Computed values

Calculations on N(CH3)2 adsorbed on Si-terminated C54-TiSi2(111) precovered with 8.8 Si per nm² (1.82 nm² cell) with optB88-vdW//rev-vdW-DF2 (remark: the same calculation in rev-vdW-DF2 missed its lab check on clean surfaces; the surface itself rearranges; the search may have missed a lower arrangement of the layer) yield a formation energy E_f with respect to gaseous CH₄, NH₃ and H₂ of 1.00 eV.

Calculations on F interstitial in amorphous In₂O₃ (site where it relaxes to a fluoride ion in charge state -1, F coordinated to two In atoms at 2.15 and 2.17 Å, EF at the CBM, relative to ½F₂) with HSE06 (relaxed in HSE06) (remark: a learned potential made the glass; not checked against measurements; one site in one model) yield an E^f (q = -1) of -2.57 eV.

Calculations on Ti(CH3NCH2) adsorbed on Al-terminated γ-TiAl(110) with r2SCAN+rVV10//rev-vdW-DF2 (remark: the same calculation in rev-vdW-DF2 missed its lab check; the slab's lower magnetic state isn't used) yield a formation energy ΔEf with respect to solid titanium and gaseous CH₄, NH₃ and H₂ of 1.29 eV.

Calculations on CH₃C(C)C(CH)CH₃/RuSi(110) (CsCl-type, Ru/Si-terminated) with rev-vdW-DF2 (remark: this method missed its lab check) yield a formation energy ΔEf with respect to gaseous CH₄ and H₂ of 5.91 eV.

With optB88-vdW//rev-vdW-DF2, we obtain for Ta(CH₃NCH₂)(N(CH₃)₂) adsorbed on Al-terminated Al₃Ta(110) (remark: the same calculation in rev-vdW-DF2 missed its lab check) a formation energy ΔEf with respect to solid tantalum and gaseous CH₄, NH₃ and H₂ of 2.45 eV.

Calculations on SiH on Ru(0001) with r2SCAN+rVV10//rev-vdW-DF2 (remark: the same calculation in rev-vdW-DF2 missed its lab check) yield a formation energy ΔEf with respect to gaseous SiH₄ and H₂ of -1.77 eV.

Calculations on oxygen vacancy in amorphous In–Ga–Zn–O (In:Ga:Zn = 1:4:1) (mean over 6 sites with 3 Ga around the O site, Fermi level at the conduction band minimum, against ½O2) with HSE06 (remark: a learned potential made the glass; not checked against measurements) yield an E^f (q = +2) of 4.09 eV.

Calculations on interstitial F in non-crystalline In-Ga oxide of metal ratio In:Ga = 2:1 (site occupied as fluoride at defect charge -1, F lying 1.93 Å from one Ga and 2.18 and 2.48 Å from two In cations, electron chemical potential at the CBM, ½F₂ reference state) with r2SCAN (remark: a learned potential made the glass; not checked against measurements; one site in one model; includes a lasting rearrangement of the glass) yield an E^f (q = -1) of -2.58 eV.

With r2SCAN+rVV10//rev-vdW-DF2, we obtain for WH2(cyclo[CCHCHCHCH])Cp adsorbed on W(110) (remark: the same calculation in rev-vdW-DF2 missed its lab check) a formation energy w.r.t. W(s) + CH₄(g) + H₂(g) of 8.07 eV.

Calculations on N-doped amorphous In-Ga-O (one N_O, In:Ga = 3:1) (O site, originally CN = 3 with r(O–Ga) = 1.81, 1.99 Å and r(O–In) = 2.10 Å, EC − EF = 0, w.r.t. ½N₂ and ½O₂) with DD-PBE0 (remark: a learned potential made the glass; not checked against measurements, and a related check on crystals missed; one site in one model; includes a lasting rearrangement of the glass) yield an E^f (q = -1) of 3.66 eV.

With rev-vdW-DF2, we obtain for atomic O adsorbed on Ir(111) (remark: this method missed its lab check) a formation energy ΔEf with respect to gaseous H₂O and H₂ of 0.44 eV.

With HISS, we obtain for O interstitial in amorphous InGaZnO₄ (site with a peroxide local minimum at q = 0, O–cation distances 1.95 Å (Ga) and 2.16 Å (Ga) at one end, 1.99 Å (Zn) and 2.03 Å (Ga) at the other, EF = E_VBM + Eg, w.r.t. ½O₂) (remark: a learned potential made the glass; not checked against measurements, and a related check on crystals missed; one site in one model) an E^f (q = 0) of 0.36 eV.